Computed values

C6H4CuN6O4 (C2/m) | r²SCAN+rVV10 | electron occupation of the 2p subshell per nitrogen atom: 2.8 | occupied N 2p band center relative to the valence band maximum: -5.39 eV | electron occupation of the 1s subshell per hydrogen atom: 0.7 | occupied H 1s band center relative to the valence band maximum: -6.91 eV
CaScAgAu (F-43m) | r²SCAN | electron occupation of the 3d subshell per scandium atom: 1.9 | EF-referenced center of mass of the occupied Sc 3d partial DOS: -1.70 eV | electron occupation of the 4d subshell per silver atom: 9.8 | EF-referenced center of mass of the occupied Ag 4d partial DOS: -5.23 eV | electron occupation of the 5d subshell per gold atom: 9.7 | EF-referenced center of mass of the occupied Au 5d partial DOS: -4.87 eV
BaAgSn2Se6 (C2/c) | r²SCAN+rVV10 | electron occupation of the 5p subshell per tin atom: 2.0 | electron occupation of the 4p subshell per selenium atom: 4.7 | EF-referenced center of mass of the occupied Se 4p partial DOS: -2.42 eV
CsGdZnO3 (Cmcm) | r²SCAN | electron occupation of the 3d subshell per zinc atom: 9.9 | occupied Zn 3d band center relative to the valence band maximum: -5.15 eV | electron occupation of the 2p subshell per oxygen atom: 5.1 | occupied O 2p band center relative to the valence band maximum: -1.64 eV
Tl3PbIn3I8 (R-3m) | r²SCAN+rVV10 | electron occupation of the 5s subshell per indium atom: 1.9 | occupied In 5s band center relative to the valence band maximum: -3.03 eV | electron occupation of the 5p subshell per indium atom: 1.0 | electron occupation of the 5p subshell per iodine atom: 5.2 | occupied I 5p band center relative to the valence band maximum: -2.43 eV
SrCaSi3 (Cmcm) | r²SCAN | electron occupation of the 3p subshell per silicon atom: 3.4 | EF-referenced center of mass of the occupied Si 3p partial DOS: -3.47 eV
ZrCrAl6 (P4/mmm) | r²SCAN | electron occupation of the 4d subshell per zirconium atom: 3.6 | EF-referenced center of mass of the occupied Zr 4d partial DOS: -2.06 eV | electron occupation of the 3d subshell per chromium atom: 5.2 | EF-referenced center of mass of the occupied Cr 3d partial DOS: -1.80 eV | electron occupation of the 3p subshell per aluminum atom: 2.1 | EF-referenced center of mass of the occupied Al 3p partial DOS: -3.67 eV
Tl2MnGeBr6 (R-3) | r²SCAN+U+rVV10 | electron occupation of the 6s subshell per thallium atom: 2.0 | occupied Tl 6s band center relative to the valence band maximum: -4.03 eV | electron occupation of the 6p subshell per thallium atom: 0.7 | electron occupation of the 3d subshell per manganese atom: 5.2 | occupied Mn 3d band center relative to the valence band maximum: -3.72 eV | electron occupation of the 4s subshell per germanium atom: 1.9
Sr2PtAgSn2 (Pmc2_1) | r²SCAN | electron occupation of the 5d subshell per platinum atom: 9.2 | EF-referenced center of mass of the occupied Pt 5d partial DOS: -2.97 eV | electron occupation of the 4d subshell per silver atom: 9.8 | EF-referenced center of mass of the occupied Ag 4d partial DOS: -5.08 eV | electron occupation of the 5s subshell per tin atom: 1.6 | EF-referenced center of mass of the occupied Sn 5s partial DOS: -7.35 eV
InSCl (P2_1/c) | r²SCAN+rVV10 | electron occupation of the 5s subshell per indium atom: 0.9 | occupied In 5s band center relative to the valence band maximum: -5.50 eV | electron occupation of the 5p subshell per indium atom: 1.5 | electron occupation of the 3p subshell per sulfur atom: 4.6 | occupied S 3p band center relative to the valence band maximum: -1.59 eV | electron occupation of the 3p subshell per chlorine atom: 5.4
MoS2 (P63/mmc) | r²SCAN+rVV10 | electron occupation of the 4d subshell per molybdenum atom: 5.1 | occupied Mo 4d band center relative to the valence band maximum: -3.45 eV | electron occupation of the 3p subshell per sulfur atom: 4.3 | occupied S 3p band center relative to the valence band maximum: -3.66 eV
Sc3Ni2Ru (P4/mmm) | r²SCAN | electron occupation of the 3d subshell per scandium atom: 1.9 | EF-referenced center of mass of the occupied Sc 3d partial DOS: -2.19 eV | electron occupation of the 3d subshell per nickel atom: 8.9 | EF-referenced center of mass of the occupied Ni 3d partial DOS: -2.10 eV | electron occupation of the 4d subshell per ruthenium atom: 7.6 | EF-referenced center of mass of the occupied Ru 4d partial DOS: -2.14 eV
Fe2Pd8Al (C2/m) | r²SCAN | electron occupation of the 3d subshell per iron atom: 6.4 | EF-referenced center of mass of the occupied Fe 3d partial DOS: -3.92 eV | electron occupation of the 4d subshell per palladium atom: 9.3 | EF-referenced center of mass of the occupied Pd 4d partial DOS: -3.00 eV | electron occupation of the 3p subshell per aluminum atom: 2.0 | EF-referenced center of mass of the occupied Al 3p partial DOS: -3.82 eV
YRh2Ga5 (Immm) | r²SCAN | electron occupation of the 4d subshell per yttrium atom: 1.9 | EF-referenced center of mass of the occupied Y 4d partial DOS: -2.53 eV | electron occupation of the 4d subshell per rhodium atom: 8.4 | EF-referenced center of mass of the occupied Rh 4d partial DOS: -2.91 eV | electron occupation of the 4s subshell per gallium atom: 1.0 | EF-referenced center of mass of the occupied Ga 4s partial DOS: -6.88 eV
Ba2HgBiP (P2_1/m) | r²SCAN+rVV10 | electron occupation of the 5p subshell per barium atom: 6.0 | occupied Ba 5p band center relative to the valence band maximum: -13.80 eV | electron occupation of the 5d subshell per mercury atom: 9.9 | occupied Hg 5d band center relative to the valence band maximum: -7.70 eV | electron occupation of the 6s subshell per bismuth atom: 1.9 | occupied Bi 6s band center relative to the valence band maximum: -10.76 eV
SnP4O11 (P2_1/c) | r²SCAN | electron occupation of the 5s subshell per tin atom: 1.9 | occupied Sn 5s band center relative to the valence band maximum: -2.70 eV | electron occupation of the 5p subshell per tin atom: 0.8 | occupied Sn 5p band center relative to the valence band maximum: -5.07 eV | electron occupation of the 3p subshell per phosphorus atom: 1.1 | occupied P 3p band center relative to the valence band maximum: -6.90 eV
LaCuAl6 (P4/mmm) | r²SCAN | electron occupation of the 3p subshell per aluminum atom: 2.2 | EF-referenced center of mass of the occupied Al 3p partial DOS: -3.60 eV
Mn(PO4)F (P-1) | r²SCAN+U | electron occupation of the 2p subshell per fluorine atom: 5.5 | occupied F 2p band center relative to the valence band maximum: -4.52 eV
Mg2Ga (P-62m) | r²SCAN | electron occupation of the 4s subshell per gallium atom: 1.6 | EF-referenced center of mass of the occupied Ga 4s partial DOS: -6.33 eV | electron occupation of the 4p subshell per gallium atom: 3.6 | EF-referenced center of mass of the occupied Ga 4p partial DOS: -2.44 eV
Ba2CuWO6 (C2) | r²SCAN+U | electron occupation of the 5p subshell per barium atom: 5.9 | occupied Ba 5p band center relative to the valence band maximum: -10.87 eV | electron occupation of the 3d subshell per copper atom: 9.2 | occupied Cu 3d band center relative to the valence band maximum: -3.42 eV | electron occupation of the 5d subshell per tungsten atom: 3.0 | occupied W 5d band center relative to the valence band maximum: -4.38 eV
BaMg11Ag (C2/m) | r²SCAN | electron occupation of the 5p subshell per barium atom: 6.0 | EF-referenced center of mass of the occupied Ba 5p partial DOS: -13.65 eV | electron occupation of the 4d subshell per silver atom: 9.9 | EF-referenced center of mass of the occupied Ag 4d partial DOS: -5.14 eV
Pd3PtGe (C2/m) | r²SCAN | electron occupation of the 4d subshell per palladium atom: 9.3 | EF-referenced center of mass of the occupied Pd 4d partial DOS: -2.76 eV | electron occupation of the 5d subshell per platinum atom: 9.0 | EF-referenced center of mass of the occupied Pt 5d partial DOS: -3.32 eV | electron occupation of the 4s subshell per germanium atom: 1.4 | EF-referenced center of mass of the occupied Ge 4s partial DOS: -9.70 eV
Cs2KTlO3 (C2/m) | r²SCAN+rVV10 | electron occupation of the 5p subshell per cesium atom: 5.9 | occupied Cs 5p band center relative to the valence band maximum: -7.78 eV | electron occupation of the 3p subshell per potassium atom: 6.0 | occupied K 3p band center relative to the valence band maximum: -12.31 eV | electron occupation of the 6s subshell per thallium atom: 1.0 | occupied Tl 6s band center relative to the valence band maximum: -4.54 eV
HfTi4Te8 (C2) | r²SCAN+rVV10 | electron occupation of the 5d subshell per hafnium atom: 2.9 | electron occupation of the 3d subshell per titanium atom: 2.8 | EF-referenced center of mass of the occupied Ti 3d partial DOS: -2.17 eV | electron occupation of the 5s subshell per tellurium atom: 1.8 | EF-referenced center of mass of the occupied Te 5s partial DOS: -11.64 eV | electron occupation of the 5p subshell per tellurium atom: 4.5
CsRb5O2 (Amm2) | r²SCAN+rVV10 | electron occupation of the 5p subshell per cesium atom: 5.9 | EF-referenced center of mass of the occupied Cs 5p partial DOS: -9.86 eV | electron occupation of the 4p subshell per rubidium atom: 6.0 | EF-referenced center of mass of the occupied Rb 4p partial DOS: -12.43 eV | electron occupation of the 2p subshell per oxygen atom: 5.3 | EF-referenced center of mass of the occupied O 2p partial DOS: -1.53 eV
Hg4InBr (P-1) | r²SCAN | electron occupation of the 5d subshell per mercury atom: 10 | EF-referenced center of mass of the occupied Hg 5d partial DOS: -7.16 eV | electron occupation of the 5s subshell per indium atom: 1.9 | EF-referenced center of mass of the occupied In 5s partial DOS: -4.63 eV | electron occupation of the 5p subshell per indium atom: 1.7 | electron occupation of the 4p subshell per bromine atom: 5.5
LaRhIrGe2 (P4/nmm) | r²SCAN | electron occupation of the 5d subshell per lanthanum atom: 2.1 | EF-referenced center of mass of the occupied La 5d partial DOS: -2.83 eV | electron occupation of the 4f subshell per lanthanum atom: 0.2 | EF-referenced center of mass of the occupied La 4f partial DOS: -1.92 eV | electron occupation of the 4d subshell per rhodium atom: 8.4 | EF-referenced center of mass of the occupied Rh 4d partial DOS: -2.79 eV
NiInSn3 (C2/m) | r²SCAN | electron occupation of the 3d subshell per nickel atom: 8.9 | EF-referenced center of mass of the occupied Ni 3d partial DOS: -2.27 eV | electron occupation of the 5s subshell per indium atom: 1.3 | EF-referenced center of mass of the occupied In 5s partial DOS: -5.24 eV | electron occupation of the 5p subshell per indium atom: 1.9 | EF-referenced center of mass of the occupied In 5p partial DOS: -4.02 eV
AgAu4Ge (Amm2) | r²SCAN | electron occupation of the 4d subshell per silver atom: 9.9 | EF-referenced center of mass of the occupied Ag 4d partial DOS: -4.59 eV | electron occupation of the 5d subshell per gold atom: 9.7 | EF-referenced center of mass of the occupied Au 5d partial DOS: -4.43 eV | electron occupation of the 4s subshell per germanium atom: 1.8 | EF-referenced center of mass of the occupied Ge 4s partial DOS: -7.85 eV
Ag2Au2Sb (P4/mbm) | r²SCAN | electron occupation of the 5p subshell per antimony atom: 3.4 | EF-referenced center of mass of the occupied Sb 5p partial DOS: -3.45 eV
Ca9In3O2 (C2/m) | r²SCAN | electron occupation of the 5s subshell per indium atom: 1.6 | EF-referenced center of mass of the occupied In 5s partial DOS: -5.13 eV | electron occupation of the 5p subshell per indium atom: 3.7 | EF-referenced center of mass of the occupied In 5p partial DOS: -0.99 eV | electron occupation of the 2p subshell per oxygen atom: 5.4 | EF-referenced center of mass of the occupied O 2p partial DOS: -4.95 eV
Nb2IrPd2 (Immm) | r²SCAN | electron occupation of the 4d subshell per niobium atom: 4.1 | EF-referenced center of mass of the occupied Nb 4d partial DOS: -2.72 eV | electron occupation of the 5d subshell per iridium atom: 7.9 | EF-referenced center of mass of the occupied Ir 5d partial DOS: -3.22 eV | electron occupation of the 4d subshell per palladium atom: 9.2 | EF-referenced center of mass of the occupied Pd 4d partial DOS: -3.56 eV